Simulation summary

[HSE06 at r2SCAN's lattice] alpha-quartz silicon(IV) oxide [P3221], B_Si–Cu_i complex, charge 0, C1 symmetry, local vibrational mode: the 3rd highest of 4, mostly of atoms other than the defect's B, in a phonon gap (remark: its lab check passed, but had no case like this): harmonic vibrational wavenumber = 961 cm^-1
[LAK on r2SCAN geometries] amorphous InGaZnO4 (a-InGaZnO4), Ga atom (bonded to 4 O; 3.02 Å from the defect) at an O vacancy holding one H (charge -1; as H on metal; the missing O was bonded to 3 In and 1 Zn; nearest metals In at 2.1 Å, Zn at 2.3 Å, In at 2.5 Å, In at 2.8 Å and Ga at 3.0 Å) (remark: such values missed their lab check; a learned potential made the glass; it may ionize in a larger cell; metals trap two of the electrons, and in HSE06 such forms are almost never as stable as charge +1; includes a lasting rearrangement of the glass): ⁷¹Ga NMR quadrupolar coupling parameter C_Q = -17.5 MHz